Simulation summary

crystal, space group, theory, result
GdWB4, Pbam, r2SCAN, volume magnetization μ_0M 1.27 T
TaVRu, P4/nmm, r2SCAN, volume magnetization μ_0M 0.097 T; P(E_F) 36 %
Rb2HgPaCl6, R3, r2SCAN+rVV10, volume magnetization μ_0M 0.030 T
TiPdAs, Pnma, r2SCAN, volume magnetization μ_0M 0.23 T; P(E_F) 50 %